Computed values

r2SCAN run on cubic InWCa2O6 [No. 225], under 6 GPa finished: volume = 12.7 Å³/atom
r2SCAN run on monoclinic Ge2Bi2Te5 [No. 8], +0.8% equibiaxial strain in (100) finished: volume = 33.8 Å³/atom